| Formula | Space group | Functional | Result |
|---|---|---|---|
| CoB | #62 | r²SCAN+DMFT at 600 K with a fixed double counting | magnetic-ion share of the DMFT DOS at the gap edge where that share is smaller (0 if gapless or if a wide band sets the gap) 0.00 % |
| GaSiBO$_{5}$ | #62 | r2SCAN | cell volume per atom 9 A^3/atom |
| (1 0 1)-oriented K$_{4}$PbO$_{5}$ surface | #2 | r2SCAN | surface energy 0.3 J m-2 |
| VCu$_{3}$O$_{5}$ | #2 | r²SCAN+U | cell volume per atom 11 A^3/atom |